compound  system  method  remark  result
amorphous In-Ga mixed oxide with a molar In-to-Ga ratio of 1:5  O atom (bonded to 1 In and 2 Ga; 3.70 Å from the defect) at an O vacancy holding two H (charge 0; as two H on metals; the missing O was bonded to 1 In and 2 Ga; nearest metals Ga at 2.0 Å, In at 2.0 Å, Ga at 2.4 Å, Ga at 3.0 Å and Ga at 3.2 Å)  DFT (r2SCAN)  such values missed their lab check; a learned potential made the glass  C_Q(¹⁷O) 5.21 MHz; quadrupolar asymmetry 0.74
amorphous In-Zn oxide (In:Zn = 1:2)  O atom (neighbours Zn at 1.96 Å (which has 4 O), Zn at 1.98 Å (4 O), In at 2.14 Å (5 O), In at 2.46 Å (5 O); 3.73 Å from the defect) at an O vacancy (charge +2; the missing O was bonded to 5 Zn; nearest metals Zn at 2.0 Å, Zn at 2.1 Å, Zn at 2.1 Å, Zn at 2.5 Å and Zn at 2.5 Å)  LAK on r2SCAN geometries  such values missed their lab check; a learned potential made the glass; includes a lasting rearrangement of the glass  C_Q(¹⁷O) -1.28 MHz; quadrupolar asymmetry 0.73
amorphous Ga2O3  O atom (bonded to 3 Ga; 3.81 Å from the defect) at an O vacancy holding two H (charge +2; as one H on metal and a hydroxyl; the missing O was bonded to 3 Ga; nearest metals Ga at 1.9 Å, Ga at 2.3 Å, Ga at 2.5 Å, Ga at 2.7 Å and Ga at 2.9 Å)  HSE06 on r2SCAN geometries  such values missed their lab check; a learned potential made the glass  C_Q(¹⁷O) 5.26 MHz
amorphous oxide with a metal composition of In:Ga:Zn = 2:1:3  O atom (bonded to 1 Ga and 3 Zn; 3.24 Å from the defect) at an O vacancy holding one H (charge -1; as H on metal; the missing O was bonded to 3 In; nearest metals In at 2.1 Å, In at 2.6 Å, In at 2.6 Å, Ga at 2.6 Å and Ga at 3.1 Å)  DFT (r2SCAN)  such values missed their lab check; a learned potential made the glass; the structure isn't a minimum in HSE06; it may ionize in a larger cell; metals trap two of the electrons, and in HSE06 such forms are almost never as stable as charge +1  C_Q(¹⁷O) -1.29 MHz; quadrupolar asymmetry 0.86
amorphous Ga-Zn oxide (Ga:Zn = 5:1)  O atom (bonded to 3 Ga; 3.37 Å from the defect) at interstitial H (charge -1; as H on metal; nearest metals Ga at 1.5 Å, Ga at 2.7 Å, Ga at 2.8 Å, Ga at 3.2 Å and Zn at 3.4 Å)  LAK on r2SCAN geometries  such values missed their lab check; a learned potential made the glass; usually not the lowest form at this charge  C_Q(¹⁷O) 5.51 MHz
amorphous oxide with a metal composition of In:Ga:Zn = 1:1:2  O atom (bonded to 2 In and 2 Zn; 3.11 Å from the defect) at an O vacancy holding one H (charge -1; as H on metal; the missing O was bonded to 2 In and 2 Zn; nearest metals Zn at 1.9 Å, In at 2.1 Å, Zn at 2.7 Å, In at 3.0 Å and Ga at 3.2 Å)  HSE06 on r2SCAN geometries  such values missed their lab check; a learned potential made the glass; metals trap two of the electrons, and in HSE06 such forms are almost never as stable as charge +1  C_Q(¹⁷O) 1.61 MHz
amorphous Ga-Zn mixed oxide with a molar Ga-to-Zn ratio of 2:1  O atom (bonded to 2 Ga and 1 Zn at 1.82 to 1.95 Å), melt-quench model no. 6, without defects  HSE06 on r2SCAN geometries  such values missed their lab check; a learned potential made the glass  C_Q(¹⁷O) 5.01 MHz
low-density a-InGaZnO4 (ρ = 4.75 g/cm³)  O atom (bonded to 1 In, 1 Ga and 2 Zn; 2.54 Å from the defect) at an O vacancy (charge +2; the missing O was bonded to 1 In, 1 Ga and 2 Zn; nearest metals Zn at 1.9 Å, Ga at 2.2 Å, In at 2.6 Å, Zn at 2.7 Å and Zn at 3.0 Å)  DFT (r2SCAN)  such values missed their lab check; a learned potential made the glass; includes a lasting rearrangement of the glass; the sign means little, as η is near 1  C_Q(¹⁷O) -1.04 MHz; quadrupolar asymmetry 0.90